When a vacancy on the Ga site near the interface of Al₂O₃ and As-terminated In₀.₅Ga₀.₅As (001) (5.4 Å into the In₀.₅Ga₀.₅As from interface 2, lower As-terminated (001) In₀.₅Ga₀.₅As surface against Al₂O₃, 4 As nearest neighbours) is calculated with DFT (r2SCAN) (remark: one site in one model; one charge is only metastable; the defect moves or rebonds away from this site; includes a wider rearrangement of the stack; the same calculation in HSE06 missed its lab check), the transition level above valence band of In0.5Ga0.5As (-1/-2) is 0.54 eV and the transition level above valence band of In0.5Ga0.5As (-1/-3) is 0.50 eV.